Li2FeO3 (Cmc21), +1% biaxial strain in the (100) plane | GGA-PBEsol | atomic volume 10.7 Å3/atom
Al1 As2 Bi2 Ga3 (Cm, No. 8), fixed Ga₃AlAs₂Sb₂ cell | r²SCAN (remark: without LO-TO splitting) | highest Γ-point phonon frequency 371 1/cm
tausonite (SrTiO₃), +1.5% uniaxial deformation along [001] | r²SCAN | calculated energy gap 2.28 eV [lab value: unstrained SrTiO3 (Pm-3m): band gap 3.2 eV (298 K)]
Mg-Li compound MgLi₂ (Fd-3m, No. 227), -1% biaxial strain parallel to (001) | r²SCAN | DOS near E_F (about ±0.2 eV) 0.470 states/eV per atom | E_strain 0.457 meV per atom | ⟨σ_∥⟩ (tension positive) -0.386 GPa
Cd1 Mg1 S1 Se1 (P3m1, No. 156) | PET-MAD-S 1.6+D3(BJ) (machine-learned potential) | atomic volume 25.3 Å3/atom
CdHg₄Te₅ (cadmium mercury telluride) (I-4m2, No. 119), -0.75% biaxial strain parallel to (100) | GGA-PBE | unit cell dimension c 32.80 Å | ρ_calc 7.072 g/cm³ | nearest-neighbor distance averaged over all atoms 2.868 Å | shortest center-to-vertex distance in the Cd coordination polyhedron 2.860 Å | longest Cd bond length in the first coordination shell 2.867 Å | ε_⊥ (normal to the (100) plane) 0.650 %
Hf1 O1 Si1 (P4/nmm, No. 129) | PET-MAD-S 1.6 (machine-learned potential) | atomic volume 12.9 Å3/atom
Cu₂GaAlO₄ (copper gallium aluminum oxide) (P-3m1, No. 164) | GGA-PBE | bulk elastic modulus 159 GPa